r2SCAN+U predicts that Li$_{3}$MgCo$_{4}$O$_{8}$ [P-1] has an average volume per atom of 8.6 Å³/atom.
PBE gives NbF$_{3}$ [Pm-3m] a net magnetic moment μ of 0.00 Bohr magnetons per atom.
rev-vdW-DF2 predicts that Lu$_{4}$O$_{4}$TeSe [Cmmm] has an average volume per atom of 17.4 Å³/atom.
r2SCAN gives HfFe$_{4}$P$_{12}$ [Im-3] a ΔH$_{f}$ of -0.43 eV per atom.
r2SCAN predicts that Cs2Rb2RuO4 [C2/m] has a ΔH$_{f}$ of -1.36 eV per atom.
r2SCAN predicts that YCuGeH [P-6m2] has a crystal density of 6.54 g/cm^3, an E$_{coh}$ per atom of 4.16 eV per atom and a D(E$_{F}$) of 0.34 per eV per atom.
r2SCAN predicts that Zr$_{3}$S$_{4}$ [Cmmm] has a ΔH$_{f}$ of -1.81 eV per atom.
HSE06 gives Na2ZnS2 [Ibam] a theoretical E$_{gap}$ of 3.49 eV.
r2SCAN predicts that α-GaPO4 [P3121] has a crystal density of 3.55 g/cm^3, an energy above the convex hull of competing phases of -60 meV atom⁻¹ and an E$_{coh}$ per atom of 5.24 eV per atom. Experiment gives GaPO4 (P3121) a density of 3.567 g/cm³ (trigonal).
r2SCAN+U predicts that Mn$_{2}$UO$_{6}$ [P312] has a theoretical minimum direct band gap of 1.83 eV.
r2SCAN gives Hf$_{2}$TiCo$_{3}$As$_{3}$ [P3m1] a ΔH$_{f}$ of -0.82 eV per atom.
PBE gives double perovskite Ca$_{2}$FeWO$_{6}$ a maximum local magnetic moment of 3.43 μ_B, a magnetisation μ$_{0M}$ of 0.39 T, an absolute value of the spin polarization at E$_{F}$ of 100 % and an energy of the lowest non-ferromagnetic order relative to the ferromagnetic state of 40 meV per magnetic atom.
r2SCAN predicts that ScNiSi$_{2}$ [Cmcm] has a theoretical E$_{gap}$ of 0.00 eV.
r2SCAN gives MgHfPt$_{2}$Bi$_{2}$ [I-42d] a crystal density of 12.33 g/cm^3, an energy above the convex hull of competing phases of -7 meV atom⁻¹, an E$_{coh}$ per atom of 4.72 eV per atom and a D(E$_{F}$) of 0.046 per eV per atom.
r2SCAN+U predicts that FeSiF6 [#2] has a theoretical E$_{gap}$ of 3.52 eV.
r2SCAN predicts that RhAs$_{2}$ [Pa-3] has an average volume per atom of 17.6 Å³/atom.